We ran MACE-MPA-0 (machine-learned potential) on Mg2Co4As3P (Amm2) and found that its energy of formation is -0.33 eV/atom.
When a neutral Al-site vacancy (site 1 of 4) in ScAlN2 (scandium aluminum nitride) (Pm) (32-site supercell) is calculated with OFR2 (remark: doubtful: the moment doesn't fit the electron count, so bands are partly filled on this k-mesh), the net spin moment of the cell is 2.053 μB and the largest spin moment on one atom is 0.482 μB.